DFT results

p-chloranil (C$_6$Cl$_4$O$_2$), -1.5% biaxial strain in the (001) plane by GAM → calculated minimum direct band gap 1.543 eV
MoCdN$_2$ in P6$_3$mc, -1.5% uniaxial strain along [0001] by PBEsol+DMFT → max. long-lived d moment (PM state) 0.000 Bohr magnetons, max. instantaneous d moment 1.667 Bohr magnetons, ratio of the quasiparticle effective mass to the band mass 1.043
Sn$_3$WS$_7$Te in Pm by r²SCAN+rVV10 → average distance from the Sn site to its 6 nearest neighbors 2.633 Å
rutile WO$_2$ in P4$_2$/mnm by r2SCAN → incompressibility 317 GPa
HfZrO4 in Pm by HSE06 → average electron effective mass 1.11 m_e
SrCaPd2Al4Si2 in C2 by r2SCAN → mean atomic volume 19.1 Å^3/atom
Sn$_3$ZnBa in I4mm by SevenNet-l3i5 (machine-learned potential) → C11 36.79 GPa, C12 36.52 GPa, C13 33.68 GPa, C33 46.04 GPa, C44 5.79 GPa
RuIr$_3$O$_8$ in Immm, +3% uniaxial strain along [100] by AM05 → density of electronic states g(E) within roughly 0.4 eV on either side of the Fermi level 0.482 states/eV per atom